At the r2SCAN+rVV10 level, a loss peak (mostly the O-H stretch of OH bonded to Si) in the infrared difference spectrum (after less before, reacting groups only, field normal to the surface, 20 cm-1 line width) of the step O-H* + SiH2I2 → O-SiH2I* + HI on α-cristobalite SiO2(101) with 4.9 single silanols per nm² (1.6 nm² cell) (remark: not checked against measurements; the product may have lower forms) shows an IIR lost per cell (one line of equal height) of 8.9 km/mol.